DFT results

hydroxylated wurtzite ZnO(0001), with 5.6 bridging OH per nm², surface Zn atom (bonded to 4 O; 1.3 Å below the adsorbate-free surface's top heavy atom; one of 2 alike) beside intact adsorbed EtOH, coverage 0.92 per nm² | r2SCAN ΔSCF on r2SCAN+rVV10 geometries (remark: the slab has an unscreened polarization field; the slab's own field lowers the top's lines by roughly 0.2 eV against the substrate's; its calibration, in a metal, may not carry over; at best metastable, as a reacted form is lower; a bond of the surface opens) | core-level Zn 2p3/2 binding energy (from the vacuum level of the adsorbate-free surface, calibrated to one measured line) 1024.55 eV
clean surface of InGaZnO4 in the amorphous phase, surface Zn atom (bonded to 3 O, and to P of the adsorbate; 1.6 Å below the adsorbate-free surface's top heavy atom) beside intact adsorbed PH3, adsorption density 0.86 nm⁻² | HSE06 ΔSCF on r2SCAN+rVV10 geometries (remark: its lab check passed, but had no case like this; one small patch, and a learned potential made the glass; its calibration, in a metal, may not carry over) | core-level Zn 2p3/2 binding energy (from the vacuum level of the adsorbate-free surface, calibrated to one measured line) 1027.84 eV